First-principles data

Calculations on CePt4In [F-43m, no. 216] with PBEsol yield a density of electronic states g(E) within roughly 0.2 eV on either side of the Fermi level of 0.776 states/eV per atom.
With rev-vdW-DF2, we obtain for TlH2N [P21/m, no. 11] a directionally averaged hole effective mass (harmonic mean) of 0.868 mₑ.
Calculations on Sr2ScFe3O9 [P-3m1] with PBEsol yield a calculated Eg of 0.00 eV.
With r2SCANh, we obtain for BeAg2GeTe4 [Ama2, no. 40] a calculated minimum direct band gap of 0.633 eV.
Calculations on ScGaO3 [R-3, no. 148] with HSE06 yield a calculated Eg of 5.96 eV.
With r2SCAN+SOC, we obtain for C4H7BrINTe2 [Cc, no. 9] (+1% axial strain in the [001] direction) (remark: doubtful) a CBM effective mass of 3.92 mₑ.
Calculations on UNi4Zn [F-43m, no. 216] (+2.4% equibiaxial strain in (001)) with r2SCAN-L yield a reflectivity at 589 nm of 59.39 %, an optical constant n at 589 nm of 3.564, an imaginary part of the refractive index at 589 nm of 3.779, an optical constant n at 193 nm of 1.189 and an imaginary part of the refractive index at 193 nm of 2.470.
Calculations on NaBiZr2O6 [C2/m, no. 12] with HSE06 yield a calculated Eg of 4.28 eV.